Crystal  Symmetry  Case  Method  Result  expt.
Li1 Na1 Nb2 O6  R3  neutral lithium self-interstitial (Li<sub>i</sub>), 40-atom cell  PBE  computed largest gap near E<sub>F</sub> 2.605 eV; computed energy of the lowest unoccupied state relative to the highest occupied state 0.000 eV  -
C2 Ga1 V1  P6<sub>3</sub>mc  -  r2SCAN  computed largest gap near E<sub>F</sub> 0.450 eV; computed energy of the lowest unoccupied state relative to the highest occupied state 0.450 eV  -
O10 Ta3 V1  Amm2  -  r2SCAN  computed largest gap near E<sub>F</sub> 2.315 eV; computed energy of the lowest unoccupied state relative to the highest occupied state 2.315 eV  -
α-quartz silica  -  boron replacing silicon (BSi), 16.7% B  LDA  computed largest gap near E<sub>F</sub> 5.201 eV; computed energy of the lowest unoccupied state relative to the highest occupied state 0.000 eV  undoped SiO2 (quartz, P3121): band gap = 9.0 eV (approximate)
S5 Se1 Sn3  P3m1  neutral sulfur vacancy defect (VS) (site 1 of 5), 36-atom cell  PBE+D3  computed largest gap near E<sub>F</sub> 0.567 eV; computed energy of the lowest unoccupied state relative to the highest occupied state 0.567 eV  -
aluminum sulfide  R-3c  -  r2SCAN+D4  computed largest gap near E<sub>F</sub> 2.886 eV; computed energy of the lowest unoccupied state relative to the highest occupied state 2.886 eV  Al2S3 (P61): band gap = 4.1 eV
Ge3 Hf3 N8  Imm2  carbon replacing nitrogen (CN) (next to 2 Ge and 2 Hf), 1 in 16  HSE06  computed largest gap near E<sub>F</sub> 1.211 eV; computed energy of the lowest unoccupied state relative to the highest occupied state 1.211 eV; total spin moment m<sub>s</sub> of the cell 1 μ_B; highest spin moment of any atom 0.400 μ_B  -
Cd3 Hg2 S4 Se1  Cm  -  HSE06  computed largest gap near E<sub>F</sub> 0.924 eV; computed energy of the lowest unoccupied state relative to the highest occupied state 0.924 eV  -
Cs1 In2 Rb1 Te4  C2  phosphorus replacing tellurium (PTe) (site 2 of 2), 1 in 16  HSE06  computed largest gap near E<sub>F</sub> 1.117 eV; computed energy of the lowest unoccupied state relative to the highest occupied state 0.934 eV; total spin moment m<sub>s</sub> of the cell 1 μ_B; highest spin moment of any atom 0.414 μ_B  -
boron nitride  I-4m2  neutral nitrogen vacancy defect (VN), under -2% of biaxial strain in the (001) plane, 32-atom cell  PBE  computed largest gap near E<sub>F</sub> 2.780 eV; computed energy of the lowest unoccupied state relative to the highest occupied state 0.175 eV  undoped BN (phase not stated): band gap = 6.0 eV (indirect)
Ge1 O4 Si1  P2<sub>1</sub>  neutral interstitial fluorine (F<sub>i</sub>), 24-atom cell  PBEsol+D3(BJ)  computed largest gap near E<sub>F</sub> 3.170 eV; computed energy of the lowest unoccupied state relative to the highest occupied state 0.530 eV  -
Ga3AlAs4  Amm2  P substituting for As (next to 4 Ga), 1 in 16  HSE06@PBE  computed largest gap near E<sub>F</sub> 1.219 eV; computed energy of the lowest unoccupied state relative to the highest occupied state 1.219 eV  Ga0.75Al0.25As (alloy, F-43m): band gap = 1.81 eV (film, 300 K, direct, reflectivity)
Cd1 Te2 Zn1  P3m1  aluminum replacing zinc (AlZn), 1 in 9  PBE  computed largest gap near E<sub>F</sub> 0.548 eV; computed energy of the lowest unoccupied state relative to the highest occupied state 0.000 eV  -
Br1 Cl1 K2 O6  R3m  -  LDA  computed largest gap near E<sub>F</sub> 4.251 eV; computed energy of the lowest unoccupied state relative to the highest occupied state 4.251 eV  -
orthorhombic barium orthosilicate  -  neutral oxygen vacancy defect (VO) (site 1 of 3), 28-atom cell  PBE0@PBE  computed largest gap near E<sub>F</sub> 4.009 eV; computed energy of the lowest unoccupied state relative to the highest occupied state 4.009 eV  -
In1 N5 Sc3 Y1  R3m  neutral interstitial hydrogen (H<sub>i</sub>), 30-atom cell  PBEsol  computed largest gap near E<sub>F</sub> 0.414 eV; computed energy of the lowest unoccupied state relative to the highest occupied state 0.000 eV  -